First-principles data

We ran HSEsol on the vacancy–F complex (V_Al–F_O) in alpha-Al2O3 [R-3c] (most stable configuration of each charge state) (remark: the supercell may bias an open shell's anisotropy; not checked against measurements) and found that its strain derivative of the defect formation energy, dE_f/dε, for biaxial tension in the (001) plane, q = -1, EF at the VBM is -138 meV/%, its rate of change of the formation energy with uniaxial-stress tensile strain along [100], q = -1, Fermi energy at the valence band edge, lowest value over orientations is -56 meV/% and its formation energy change per unit tensile strain under [100] uniaxial stress, highest value over orientations, q = -1, EF at the valence band maximum is -45 meV/%.
We ran DFT-r2SCAN on Ru at an interstitial site (Ru_i) in monoclinic HfO2 [P2_1/c] (most stable configuration of each charge state) (remark: the supercell may bias an open shell's anisotropy; not checked against measurements) and found that its strain derivative of the defect formation energy, dE_f/dε, for biaxial tension in the (001) plane, q = +1, EF at the VBM is -155 meV/% and its rate of change of formation energy with axial tensile strain, stress applied along [100] only, charge +1, electron chemical potential at the valence band maximum is -76 meV/%.
When a Cr atom occupying a Si lattice site (Cr_Si) in alpha-quartz SiO2 [P3_221] (most stable configuration of each charge state) is calculated with DFT-HSE06 (remark: the supercell may bias an open shell's anisotropy; not checked against measurements), the slope of the defect formation energy versus biaxial strain in the (001) plane (tensile positive) for charge state 0 is -21 meV/%, the rate of change of the formation energy with uniaxial-stress tensile strain along [100], q = 0, lowest value over orientations is -15 meV/% and the dE_f/dε for uniaxial stress ∥ [100] (ε > 0 in tension, q = 0, max. over orientations) is -1 meV/%.
When Ag on Si's site in beta-Si3N4 [P63/m] (in its lowest form at each charge) is calculated with DD-r2SCAN (remark: the supercell may bias an open shell's anisotropy; not checked against measurements), the strain derivative of the defect formation energy, dE_f/dε, for biaxial tension in the (001) plane, q = -1, EF at the VBM is -225 meV/%, the rate of change of the formation energy with uniaxial-stress tensile strain along [100], q = -1, Fermi energy at the valence band edge, lowest value over orientations is -101 meV/% and the formation energy change per unit tensile strain under [100] uniaxial stress, highest value over orientations, q = -1, EF at the valence band maximum is -10 meV/%.
When the N–F complex (N_O–F_O) in InGaZnO4 [P2/m] (ordered cations, ground-state configuration in each charge state) is calculated with DFT-r2SCAN (remark: the supercell may bias an open shell's anisotropy; not checked against measurements), the strain derivative of the defect formation energy, dE_f/dε, for biaxial tension in the (001) plane, q = +1, EF at the VBM is 38 meV/% and the rate of change of formation energy with axial tensile strain, stress applied along [100] only, charge +1, electron chemical potential at the valence band maximum is 6 meV/%.